* Y2NiZn (P21/m), under uniaxial strain of -0.8% in the [001] direction: DFT (r2SCAN) largest Y–ligand distance in the first coordination shell 3.120 Å, average lateral strain 0.279 %
* Ti2ZrMoS8 (P2/m): hybrid DFT (HSE06) (remark: doubtful: it includes the strain energy of another functional's geometry) formation energy from the elements -1.3 eV/atom